compound	case	method	remark	result
gold–bismuth neutral-atom pair in isolation	most stable electronic state found, E = 0 for the dissociated atoms	scalar-relativistic ωB97M-V	not checked against measurements	interaction energy (1 Å apart) 411.6 eV; interaction energy (1.1 Å apart) 264.6 eV
neutral Ag atom interacting with a second neutral Ag atom in vacuum	most stable electronic state found, E = 0 for the dissociated atoms	scalar-relativistic PBE0	not checked against measurements	interaction energy (2.4 Å apart) -1.430 eV
potassium–tin neutral-atom pair in isolation	most stable electronic state found, E = 0 for the dissociated atoms	scalar-relativistic Hartree-Fock	not checked against measurements	interaction energy (0.25 Å apart) 9877.4 eV; interaction energy (0.3 Å apart) 6561.4 eV; interaction energy (0.35 Å apart) 4428.5 eV; interaction energy (0.4 Å apart) 3114.8 eV; interaction energy (0.45 Å apart) 2266.4 eV; interaction energy (0.5 Å apart) 1697.1 eV
selenium–ruthenium neutral-atom pair in isolation	most stable electronic state found, E = 0 for the dissociated atoms	scalar-relativistic PBE0	not checked against measurements	interaction energy (0.3 Å apart) 9304.8 eV; interaction energy (0.35 Å apart) 6201.0 eV; interaction energy (0.4 Å apart) 4335.5 eV; interaction energy (0.45 Å apart) 3142.2 eV; interaction energy (0.5 Å apart) 2241.9 eV; interaction energy (0.6 Å apart) 1197.3 eV
argon–titanium neutral-atom pair in isolation	most stable electronic state found, E = 0 for the dissociated atoms	scalar-relativistic LDA	not checked against measurements	interaction energy (3 Å apart) -0.119 eV
helium–sodium neutral-atom pair in isolation	most stable electronic state found, E = 0 for the dissociated atoms	scalar-relativistic MP2	not checked against measurements	interaction energy (2 Å apart) 0.347 eV; interaction energy (2.2 Å apart) 0.250 eV; interaction energy (2.4 Å apart) 0.188 eV; interaction energy (2.6 Å apart) 0.142 eV; interaction energy (2.8 Å apart) 0.106 eV; interaction energy (3 Å apart) 0.078 eV
ruthenium–iodine neutral-atom pair in isolation	most stable electronic state found, E = 0 for the dissociated atoms	scalar-relativistic LDA	not checked against measurements	interaction energy (0.35 Å apart) 8813.0 eV; interaction energy (0.4 Å apart) 6076.7 eV; interaction energy (0.45 Å apart) 4387.0 eV; interaction energy (0.5 Å apart) 3263.1 eV; interaction energy (0.6 Å apart) 1859.3 eV; interaction energy (0.7 Å apart) 1069.7 eV
helium–hafnium neutral-atom pair in isolation	most stable electronic state found, E = 0 for the dissociated atoms	scalar-relativistic ωB97M-V	not checked against measurements; lacks spin-orbit coupling, which matters here	interaction energy (0.6 Å apart) 138.6 eV; interaction energy (0.7 Å apart) 83.01 eV; interaction energy (0.8 Å apart) 52.13 eV; interaction energy (0.9 Å apart) 33.64 eV; interaction energy (1 Å apart) 21.90 eV; interaction energy (1.1 Å apart) 14.22 eV